Computed values

Task: estimate the PBEsol result for ordered CdS0.5Te0.5 in #156 (uniaxial strain ε = -1% along [11-20]).
Answer: cell length a 4.366 Å, lattice parameter c 14.30 Å, density 5.451 g/cm^3, average nearest-neighbor distance 2.622 Å, minimum first-shell coordination distance d_min of Cd 2.516 Å and d_max from Cd to its first coordination shell 2.824 Å

Task: estimate the PBEsol result for ordered W0.5Mo0.5N in #194 (uniaxial strain ε = +3% along [1-100]).
Answer: cell length a 2.887 Å, lattice parameter c 11.34 Å, density 12.73 g/cm^3, average nearest-neighbor distance 2.158 Å, minimum first-shell coordination distance d_min of W 2.197 Å and d_max from W to its first coordination shell 2.204 Å

Task: estimate the PBE result for InGa2AlO6 in #146 (ε_biax = -1.5% in the (0001) plane).
Answer: cell length a 5.066 Å, lattice parameter c 13.80 Å, density 6.127 g/cm^3, average nearest-neighbor distance 1.938 Å, minimum first-shell coordination distance d_min of In 2.086 Å and d_max from In to its first coordination shell 2.279 Å

Task: estimate the PBEsol result for TiMo2SnS8 in #12 (uniaxial strain ε = +1.5% along [100]).
Answer: cell length a 11.62 Å, b-axis length 6.446 Å, lattice parameter c 7.378 Å, density 4.316 g/cm^3, average nearest-neighbor distance 2.418 Å and minimum first-shell coordination distance d_min of Mo 2.394 Å

Q: What does PBEsol give for Ga5P2As2Sb in #8?
A: The cell length a is 13.26 Å, the b-axis length is 4.002 Å, the lattice parameter c is 9.799 Å, the density is 5.007 g/cm^3, the average nearest-neighbor distance is 2.402 Å and the lattice parameter β (conventional cell) is 119.5 deg.

Q: What does PBE+U give for Gd2RuGa3 in #194?
A: The cell length a is 5.540 Å and the lattice parameter c is 8.758 Å.

Q: What does r2SCAN give for Sn4Se5S3 in Cm (+2% biaxial strain in the (010) plane)?
A: The cell length a is 13.40 Å, the b-axis length is 7.466 Å, the lattice parameter c is 7.847 Å, the density is 5.007 g/cm^3, the average nearest-neighbor distance is 2.652 Å and the minimum first-shell coordination distance d_min of S is 2.589 Å.

Task: estimate the r2SCAN result for ordered InSe0.5S0.5 in #31 (ε_biax = +1.6% in the (001) plane).
Answer: cell length a 4.115 Å, b-axis length 4.886 Å, lattice parameter c 10.79 Å, density 5.214 g/cm^3, average nearest-neighbor distance 2.567 Å and minimum first-shell coordination distance d_min of Se 2.640 Å